Compound, Space group, Case, Functional, Shortest W–W bond length at peak stress among bonds present in the unstrained crystal [Å], Longest W–W bond length at peak stress (bonds as defined in the unstrained crystal) [Å], Smallest tungsten–molybdenum separation at maximum stress between atoms that were neighbours at zero strain [Å], Length of the longest original W–Mo bond at the stress maximum [Å]
W, Im-3m, "ordered alloy with Mo on 1 of 16 W sites, neutral W15Mo cell of symmetry Pm-3m, in tension along [100], other stresses relaxed", r2SCAN, 2.8, 3.66, 2.82, 3.64